Calculated properties

gaseous formaldehyde (HCHO), O atom (bonded to C), one molecule in free space
functional: r2SCAN+rVV10
d(O–C): 1.20 Å

R-type WS2 homobilayer midway between the AbA BcB and AbA CaC registries, P_⊥ = 1 GPa, sites bottom → top, anions uppercase
functional: HSE06-D3(BJ) on r2SCAN+rVV10 geometries
remark: not checked against measurements; sensitive to the layer spacing, which this method didn't relax
stacking energy (enthalpy) relative to AbA BcB: 31.04 meV per unit cell